Formula  Space group  System  Method  Remark  Result
GaCuMn  P6_3/mmc  -  PET-OMat-S (machine-learned potential)  -  wavenumber of the lowest-lying optical phonon at the Brillouin zone centre (negative if imaginary) 60.34 cm^-1
PdAu4Sn  C2/m  +2.25% biaxial strain in the (010) plane  SevenNet-l3i5 (machine-learned potential)  -  cell volume per atom 18.6 Å3/atom
Ar  Pm-3n  P = 1.5 GPa  vdW-DF2  doubtful: the pseudopotential, basis or grid may have caused an error; without LO-TO splitting  highest-frequency Γ mode without LO–TO splitting 174 cm^-1
SnPb2ZnSeTe3  Pm  -  LDA  -  cell volume per atom 29.2 Å3/atom
ordered Cd0.75Hg0.25SbAs  R3m  (0001) plane strained biaxially by +3%  r2SCAN  doubtful  energy difference ΔE with respect to the unstrained lattice 10.43 meV atom⁻¹
Na  Im-3m  -0.75% biaxial strain in the (111) plane  HSE06  -  electronic density of states near the Fermi level (within about 0.2 eV) 0.403 states/eV per atom; average band velocity magnitude at EF 12.23 10⁵ m/s
Al4Pt2MoTi  Pmmm  -  PBEsol  -  electronic density of states near the Fermi level (within about 0.2 eV) 0.716 states/eV per atom; GH 57.03 GPa; modulus of elasticity (Hill average) 153.9 GPa; Poisson's ratio (Hill) 0.350; isotropic aggregate VP 5.234 km/s; transverse wave speed cT in a polycrystalline solid 2.515 km/s
BiYS3  P2_1/m  -  PBEsol  -  bulk modulus B 62 GPa
SnCu2Te3  Imm2  under biaxial strain of +1.6% in the (001) plane, other dimensions fixed  r2SCAN-L  -  electronic density of states near the Fermi level (within about 0.2 eV) 0.126 states/eV per atom
Cu3Au-type Pt3Hf  -  (001) plane strained biaxially by -2.25%  SG4  without LO-TO splitting  highest-frequency Γ mode without LO–TO splitting 187 cm^-1
ordered Mg0.5Hg0.5O  R-3m  -  rev-vdW-DF2  -  cell volume per atom 13.6 Å3/atom
PbSrBa2TeS3  Pm  -  PET-MAD-S 1.6 (machine-learned potential)  -  transverse wave speed cT in a polycrystalline solid 2.106 km/s; Debye temperature from elastic constants 218.4 K